First-principles data

crystal & symmetry & case & method & remark & result \\
\hline
lanthanum yttrium oxide & P3m1 & neutral O vacancy (site 8 of 9), 45-atom cell, μi = μi(pure element) & RPBE & doubtful: it includes the strain energy of another functional's geometry & defect formation energy 5.99 eV \\
VWO4 & Cmmm & (010) surface plane, 13.7 Å thin film & PBE & - & mean distance to the nearest neighbour 1.951 Å; distance between the film's outermost nuclei 13.15 Å; shortest distance between two atoms 1.867 Å \\
molybdenum diphosphide & C2/m & - & PBE & - & density of states within about 0.2 eV of the Fermi level 0.227 states/eV per atom \\
AlInN2 & P3m1 & neutral In vacancy, 36-atom cell, μi = μi(pure element) & r2SCAN & - & defect formation energy 5.89 eV \\
TaPtS3Se & Pm & - & PBE+D3(BJ) & - & lattice constant a 5.717 Å; lattice constant b 3.449 Å; lattice constant c 5.913 Å; density 7.858 g/cm³; mean distance to the nearest neighbour 2.429 Å; β of the conventional cell 92.54 ° \\
Al6Ni & R-3m & (11-20) surface plane, 7.1 Å thin film & r2SCAN & doubtful: it includes the strain energy of another functional's geometry & surface energy 1.24 J/m² \\
MoNbTiSi6 & P2 & - & PET-OMAD-S (machine-learned potential) & - & volume 13.8 Å³ per atom \\
RuOCl2 & - & Fe substituting for Ru in a sheet, under -1% of biaxial strain in its plane, 25% Fe & LDA+U & - & net spin moment of the cell 3.792 μB; largest spin moment on one atom 3.868 μB \\
Ge5SSe2Te2 & Cm & (010) surface plane, 8.0 Å thin film & optB88-vdW & doubtful: it includes the strain energy of another functional's geometry & surface energy 0.36 J/m² \\
Al2AsP & P-4m2 & - & PBE0 & - & calculated band gap 2.61 eV \\
MoWS2Se2 & Pm & Mo-site vanadium (site 2 of 2), on 1 of 4 sublattice sites & LDA & doubtful & net spin moment of the cell 0.149 μB; largest spin moment on one atom 0.052 μB \\
NiMnCoFe & P4mm & - & PBE & - & lattice constant a 2.886 Å; lattice constant c 5.701 Å; density 7.984 g/cm³; mean distance to the nearest neighbour 2.473 Å; mean distance from Fe to its 8 nearest neighbours 2.467 Å \\